Calculated properties

G0W0@ωB97X-D3(BJ)//ωB97X-D3(BJ) run on gaseous SnMe2(iPr), name: isopropyldimethyltin (remark: not checked against measurements) finished: vertical ionization energy from occupied level 1 (counted from the HOMO, degenerate levels as one) = 7.4 eV, vertical ionization energy from occupied level 2 (counted from the HOMO, degenerate levels as one) = 9.1 eV, vertical ionization energy from occupied level 3 (counted from the HOMO, degenerate levels as one) = 9.4 eV, vertical ionization energy from occupied level 4 (counted from the HOMO, degenerate levels as one) = 9.8 eV, vertical ionization energy from occupied level 5 (counted from the HOMO, degenerate levels as one) = 10.1 eV, vertical ionization energy from occupied level 6 (counted from the HOMO, degenerate levels as one) = 12.1 eV
PBEsol ΔSCF on HSE06 geometries run on HfO2/SiO2 on a (001)-oriented silicon substrate, O atom (bonded to 2 Hf at 1.95 to 2.06 Å with an angle of 107°; 2.0 Å from the defect's centre; 3.1 Å into the amorphous HfO2 from the SiO2/HfO2 interface nearest the channel's upper face) at an O vacancy (charge +2; 4.5 Å into the amorphous HfO2 from the SiO2/HfO2 interface nearest the channel's upper face) in a stack (remark: atoms' shifts narrowly missed their lab check; one small model of the interface; includes a wider rearrangement of the stack; a final state kept from drawing electrons into an empty level; includes this model's interface dipole) finished: O 1s core-level shift relative to the mean binding energy inside the defect-free amorphous SiO2 on the channel's upper face = -2.13 eV, initial-state ΔEB of O 1s relative to the mean line in amorphous SiO2 on the channel's upper surface without the defect = -0.68 eV, final-state effect on the O 1s core-level shift relative to the mean O 1s line of pristine amorphous SiO2 on the channel's upper face = -1.45 eV
r²SCAN run on amorphous indium gallium zinc oxide with an atomic ratio of In:Ga:Zn = 2:1:3, O atom (bonded to 1 In and 2 Zn; 3.26 Å from the defect) at an O vacancy holding one H (charge +1; as H on metal; the missing O was bonded to 1 Ga and 2 Zn; nearest metals Ga at 1.8 Å, Zn at 1.9 Å, Zn at 2.1 Å, Zn at 2.9 Å and Ga at 3.3 Å) (remark: such values missed their lab check; a learned potential made the glass) finished: ¹⁷O quadrupolar coupling constant C_Q = 5.68 MHz, quadrupole asymmetry parameter η = 0.62
rev-vdW-DF2 run on bare m-ZrO2(001) surface, ordered monolayer of the thiol C4H10S (R-SH → RS* + H*, R = butyl, H* on a surface anion), 2.48 molecules/nm², 2 per cell (remark: this kind of calculation missed its lab check; such changes were mostly too negative; the surface may rebuild to a lower form) finished: Φ_coated − Φ_uncoated (step in E_vac at zero band bending) = -0.74 eV
r2SCAN on HSE06 geometries run on ZrSiO4 (I41/amd), vacancy of O next to a vacancy of O, charge +1, spin 1/2, about C2v symmetry, nucleus: Si with 2 O at 1.65 Å, with the most spin (remark: the isotropic part lacks core polarization) finished: ²⁹Si Fermi contact term = 34.1 MHz, axial spin-dipolar term b of the ²⁹Si A-tensor (A∥ = a_iso + 2b) = -33.7 MHz
rev-vdW-DF2 run on decomposition of WOF4* to WF4* + O* over silicon-terminated tetragonal WSi2(112) with preadsorbed iodine (5.6 atoms/nm²), simulation cell of 1.24 nm² in the surface plane (remark: this method missed its lab check on clean surfaces' barriers; the layer has a lower arrangement that the search missed; the surface itself rearranges; the layer rearranges into a higher form than its reference, and a lower one may exist; may include a further rebuilding of the surface; DFT didn't follow the whole path) finished: Ea,app (from the gas-phase reactant) = 2.06 eV
ωB97M-V//r2SCAN+rVV10 run on fluorinated α-Al2O3 (0001) surface with an F coverage of 15.3 nm⁻², ligand transfer F* + Al(CH3)3 → CH3* + AlF(CH3)2, which hands CH3 to a top Al atom (originally bonded to 3 O and 3 F; already with 1 CH3 in place of as many F), lateral cell area of 1.37 nm² (remark: r2SCAN+rVV10 missed its lab check on barriers; a surface atom is also pulled from its site; other bonds change too; the product has a lower form) finished: maximum energy climb along the path through desorption, from any state to a later one = 3.19 eV
DD-r2SCAN run on h-BN (P63/mmc), boron monovacancy (V_B), total magnetization (μB): 1 for q = -2, 0 for q = -3, metastable minimum for q = -2 (remark: an unsure charge correction) finished: total mass-weighted distortion ΔQ (-2/-3) = 4.73 amu^½ Å, largest single-atom relaxation between charge states -2 and -3 = 0.84 Å
r2SCAN+rVV10 run on W(110), with half a layer of O in threefold hollows (2×1), after adsorbing 3.5 F per nm², 1.13 nm² cell (remark: from a provisional projection) finished: mean F-W ICOHP for added F bonded to 3 W = -1.93 eV, ICOBI-derived mean bond order of F–W bonds formed by added F having 3 W in the first coordination shell = 0.20
RPBE//r2SCAN+rVV10 run on reconstructed clean C54-TiSi2(001) after adsorption of 3.8 Br per nm², reaction HBr(g) → Br(surface) + 1/2 H2(g), lateral cell area of 1.57 nm² (remark: not checked against measurements; a rebuilt layer, which a real surface needn't reach) finished: mean energy of reaction for building up this coverage from zero = -1.44 eV
RPBE on rescaled rev-vdW-DF2 geometries run on subsurface interstitial C under the Si-terminated MnP-type RhSi(011) surface, axes b < a < c, 1.3 C atoms/nm², most stable site 2.15 to 4.3 Å deep (remark: the same calculation in rev-vdW-DF2 missed its lab check on pure metals; a whole plane shifted sideways, so it may depend on the slab's size) finished: energy change on absorbing C from CH4(g) and releasing 2 H2(g) (negative if energetically favourable) = 4.30 eV, relative energy (on-surface carbon taken as zero) = 1.16 eV
optB88-vdW//rev-vdW-DF2 run on RuOF4 adsorbed on the Ru(0001) surface precovered with 23.6 × 10^14 B atoms/cm², simulation cell of 1.02 nm² in the surface plane (remark: the same calculation in rev-vdW-DF2 missed its lab check on clean surfaces; it may split as it lands; the layer has a lower arrangement that the search missed; the search may have missed a lower arrangement of the layer; it binds differently on the clean surface) finished: ΔΔE_ads vs. clean surface (positive = weaker binding) = -0.19 eV
RPBE//r2SCAN+rVV10 run on InF3 surface with (01-12) orientation, ligand transfer F* + SiCl4 → Cl* + SiFCl3, which hands Cl to a top In atom (originally bonded to 6 F; already with 2 Cl in place of as many F), lateral cell area of 1.17 nm² (remark: not checked against measurements; other bonds change too) finished: ΔE_rxn (separated reactants → separated products) = -0.04 eV, energy of the adsorbed product state with respect to the separated reactants = 0.00 eV, desorption energy of the volatile product = -0.04 eV
HISS run on V_Si near the SiO2/Si0.75Ge0.25(001) interface (Si0.75Ge0.25 pseudomorphic to Si), 5.0 Å deep on the Si0.75Ge0.25 side of interface 1, 1 Ge + 3 Si nearest neighbours, EF = E_VBM(Si0.75Ge0.25), referenced to elemental Si (remark: one site in one model; not converged with the cell's size; not checked against measurements) finished: formation energy (q = +1) = 3.75 eV, formation energy (q = -1) = 4.52 eV
HSE06 run on beta-Ga2O3, lithium dopant on a gallium site (Li_Ga), charge -1, spin 1/2, on the Ga site with 4 O at a mean 1.84 Å, about Cs symmetry, nucleus: Ga with 6 O at 1.93 to 2.10 Å, 2.01 Å from the atom with the most spin, mean of 2 alike finished: CQ(⁶⁹Ga) = 13.0 MHz, η = 0.30, ∫(ρ↑ − ρ↓) dV over the atom's Voronoi cell = -0.007 electrons, s-orbital spin population in the atom's PAW sphere = -0.004 electrons, net p-electron spin within the atom's projector augmented-wave sphere = -0.007 electrons
LAK on r2SCAN geometries run on amorphous indium zinc oxide with an atomic In:Zn ratio of 1:5, Zn atom (bonded to 4 O at 1.93 to 2.05 Å), defect-free quenched configuration #5 (remark: such values missed their lab check; a learned potential made the glass) finished: nuclear quadrupole coupling constant C_Q of ⁶⁷Zn = 13.3 MHz
transition-state theory on rev-vdW-DF2//r2SCAN+rVV10 run on clean IrO2(110), etch step *OH + *OH → *O + H2O(g) (H2O forming from OH and a neighbouring OH; once the site has reacted with 2 HCl), lateral cell area of 1.20 nm² (remark: not checked against measurements; the initial surface may have a lower form; the products lie above the transition state) finished: decimal logarithm of the rate constant for surmounting the barrier (s⁻¹) at T = 25 °C = -25.9, decimal logarithm of the rate constant for surmounting the barrier (s⁻¹) at T = 250 °C = -8.7, decimal logarithm of the rate constant for surmounting the barrier (s⁻¹) at T = 600 °C = 0.5
ωB97X-D3(BJ) run on reactant-side complex (gas-phase ligand exchange, TiH3I + BH3 → TiH4 + BH2I), S = 0 finished: separation of the boron and iodine atoms between which the reaction forms a bond = 4.14 Å, bond order (Mayer) of the B–I bond formed on going from reactants to products = 0.00
RPBE//rev-vdW-DF2 run on CH3Cl* dissociation to CH3* + Cl* at the (111) surface of copper (remark: not checked against measurements) finished: ΔE of reaction with adsorbates at infinite separation = -0.44 eV
r²SCAN run on Hf (P63/mmc), interstitial F, most stable site, F next to 6 Hf, F taken from F2 gas (remark: not checked against measurements) finished: solution energy without ZPE correction = -3.91 eV, heat of solution with zero-point correction = -3.89 eV
B3LYP-D4/C-PCM run on second intermediate of Si–N bond scission in SiF3–NHCH3 (SiCN cluster model) by aqueous F⁻, 3 further explicit waters, etchant at 1 mol/L, associative path; at this point: adduct finished: silicon–nitrogen separation along the bond to the leaving group = 1.822 Å, interatomic distance between Si and O in the new bond = 1.965 Å, angle between the newly formed bond and the leaving-group bond = 88 deg
one-shot HSE06 on r2SCAN+rVV10 orbitals and geometries run on freestanding (001)-oriented monoclinic Hf0.5Zr0.5O2 (P21/c) thin film with a thickness of 6 cation layers, Hf and Zr in alternate planes, 2×1 cell, bare, doped with 1 Ti for Hf per 53 Å² cell, dopants in the middle layers (remark: not checked against measurements; the k-mesh can miss a band edge) finished: ionization energy of the face with the higher pre-doping vacuum level = 8.65 eV, IE on the side of the slab with the lower vacuum level before doping = 8.10 eV, EA of the face with the higher vacuum level before doping = 3.72 eV, electron affinity at the face with the lower vacuum level before doping = 3.17 eV, calculated VBM–CBM gap (counting any surface states) = 4.93 eV
ωB97X-D3(BJ) run on Zn(CH3CH)(C2H5) + NH3 abstraction channel of the gas-phase Zn(C2H5)2 + NH2 reaction finished: Zn Hirshfeld charge (first product) = 0.45 e, length of the newly formed N–H bond in the second product = 1.01 Å, Mayer bond order (MBO) of the newly formed N–H bond in the second product = 1.00, Hirshfeld partial charge q(N) in the second product = -0.33 e
r²SCAN run on 4H-SiC (P63mc), arsenic–vacancy complex (As_Si–V_Si), both defects at cubic (k) sites of the Si sublattice, net magnetic moment 2 μB when the charge is -1 and 1 μB when it is -2 (remark: the spin is unsure; such energies were too low in their lab check) finished: vertical transition energy for radiative electron capture, initial charge state -1 = 0.38 eV, vertical photoionisation energy for electron release from charge state -2 = 0.95 eV, vertical photoluminescence energy for hole capture at charge -2 = 1.66 eV, optical ionization energy (vertical) for hole detrapping from charge -1 = 2.23 eV
r2SCAN+rVV10 with HSE06 band edges run on stibnite (Sb2S3), tin dopant on a sulfur site (Sn_S), 4c site, 3-fold coordinated by antimony, average site–Sb distance 2.75 Å (remark: a further charge may be stable) finished: lowest thermodynamically stable charge state = -2 e
LC-ωPBE-D3(BJ)/SMD//B3LYP-D4 run on Si-H bond oxidation by H2O2 together with HF in water, with the Si(OSiH3)2(SiH3)-H cluster representing silicon's native oxide, nonconcerted oxidation, 3 additional explicit H₂O, 1 M preformed etchant complex (remark: this method missed its lab check; the change with temperature is unreliable) finished: base-10 logarithm of the per-bond Eyring rate in s⁻¹ at 80 °C and a pre-associated etchant concentration of 1 mol L⁻¹ = -10.2
optB88-vdW//rev-vdW-DF2 run on the reaction IrF6* → IrF5* + F* on Ir(211) precovered with 11.0 F per nm², 1.09 nm² cell (remark: the same calculation in rev-vdW-DF2 missed its lab check on clean surfaces' barriers; the layer rearranges into a higher form than its reference, and a lower one may exist; the barrier may be too high, as the path starts above the reactants' lowest state; a lower path, on which other bonds change too, may exist) finished: ETS − EIS, with the adsorbed reactant as initial state = 1.01 eV
r2SCAN+rVV10 run on bare Mo(110), band of the symmetric Mo-C stretch of C bonded to three Mo, O and W (mixed with the skeletal bend at C bonded to three Mo, O and W; the higher in wavenumber of 2 such; one mode per cell) at the reacting site after the step W(CO)6 → W(CO)5* + CO*, 1.1 nm² cell (remark: not checked against measurements; the product may have lower forms) finished: infrared intensity I⊥ (per cell, field perpendicular to the surface plane) = 9.8 km/mol
ωB97M-V/C-PCM//B3LYP-D4 run on the aqueous cleavage of the W-O bond of WO2(OH)-OWO2OH (a cluster model of WO3) by NH3, 3 further explicit waters, etchant at 1 mol/L, a path on which the metal first binds the new group (remark: this method missed its lab check; the metal has fewer neighbors than in many solids, so may react far more easily than its film; the metal may hold too few waters; ωB97M-V's barriers on metals are below measured ones; forms with a further bridge, which can be much lower, were left out) finished: Gibbs free energy barrier at 25 °C (largest rise from the reactants or any preceding minimum) = 53.2 kJ/mol, log10(k_Eyring/s⁻¹) per bond at 25 °C with 1 mol/L etchant = 3.5
r²SCAN run on amorphous In-Ga-Zn oxide (In:Ga:Zn = 4:2:3), O atom (bonded to 4 Zn; 3.37 Å from the defect) at an O vacancy with one H 2.7 Å away (charge -1; as H on metal; the missing O was bonded to 1 In, 1 Ga and 1 Zn; the metals nearest to the vacant site are Zn at 1.8 Å, In at 1.8 Å, In at 2.8 Å, In at 2.9 Å and Ga at 3.1 Å) (remark: such values missed their lab check; a learned potential made the glass; metals trap two of the electrons, and in HSE06 such forms are almost never as stable as charge +1) finished: ¹⁷O quadrupolar coupling constant C_Q = -3.10 MHz, quadrupole asymmetry parameter η = 0.48
rev-vdW-DF2 run on reaction Ni(Me-amd)2* → Ni(Me-amd)* + Me-amd* on Al/Ni-terminated NiAl(110) precovered with 2.4 Me-amd per nm², 1.64 nm² cell, Me-amd: N,N'-dimethylacetamidinate (remark: the barrier may be far too high, as the path may not begin at the reactant's lowest pose; the saddle has no imaginary mode on a rigid slab) finished: breaking Ni-N bond distance at the TS = 2.34 Å, Bader charge on the adsorbate in the transition state (net) = -1.69 e, ZPE(TS) − ZPE(reactant state) = -0.03 eV
a collision-limit estimate on ωB97M(2)//PBE0-D3(BJ) run on gas-phase reaction LaCp2(SiH3) → LaCp2 + SiH3 (remark: not checked against measurements) finished: maximum possible log10 k∞ at 200 °C, k∞ in s⁻¹ = -9.5, maximum possible log10 k∞ at 300 °C, k∞ in s⁻¹ = -4.7, maximum possible log10 k∞ at 400 °C, k∞ in s⁻¹ = -1.3